Simulation summary

Compound  Symmetry  Case  Method  Remark  Result
ScAuGe  P6₃mc  [112̄0] axis strained uniaxially by +0.5%  MS-PBEl  -  density of states N(E) averaged over approximately EF ± 0.2 eV 0.308 states/eV per atom
Hf₂SnSb₃  P4̄m2  (100) biaxial strain, ε = +2.25%  TPSS  -  density of states N(E) averaged over approximately EF ± 0.2 eV 0.386 states/eV per atom
Cu₂SnTe₃  Imm2  (010) biaxial strain, ε = +2%  DFT-PBEsol  -  density of states N(E) averaged over approximately EF ± 0.2 eV 0.168 states/eV per atom; E_strained − E_unstrained 6.604 meV per atom; average in-plane stress (σxx + σyy)/2 (tensile > 0) 1.836 GPa
ZrTi2TaGe2  P4mm  -  AM05  -  density of states N(E) averaged over approximately EF ± 0.2 eV 0.702 states/eV per atom
Ba₂CuAl  R3m  -  r²SCAN+SOC  -  density of states N(E) averaged over approximately EF ± 0.2 eV 0.796 states/eV per atom; mean magnitude of the group velocity on the Fermi surface 2.865 10⁵ m/s
CaMn2Si2N  I4/mmm  -  DFT (LDA)  not the ground state  density of states N(E) averaged over approximately EF ± 0.2 eV 0.672 states/eV per atom; DOS spin polarization near EF 21.67 %; largest on-site spin moment 1.202 μ_B
TaSi₂  Cmcm  -  MS0  -  density of states N(E) averaged over approximately EF ± 0.2 eV 0.382 states/eV per atom
NbAu₂  I4/mmm  -  MS2  -  density of states N(E) averaged over approximately EF ± 0.2 eV 0.667 states/eV per atom; mean magnitude of the group velocity on the Fermi surface 3.704 10⁵ m/s
CdSnAsSb  R3m  -  optB88-vdW  -  density of states N(E) averaged over approximately EF ± 0.2 eV 0.094 states/eV per atom
PdNi2InSb  P3m1  at 10 GPa  DFT-HSE06  -  density of states N(E) averaged over approximately EF ± 0.2 eV 0.353 states/eV per atom
ordered Ba₀.₇₅Ca₀.₂₅  P4/mmm  -  WC  doubtful: the average over energy may be far from the value at the Fermi level itself, and can even change the other way  density of states N(E) averaged over approximately EF ± 0.2 eV 1.142 states/eV per atom
HfMoCu  P4/nmm  -  MS-PBEl  -  density of states N(E) averaged over approximately EF ± 0.2 eV 0.438 states/eV per atom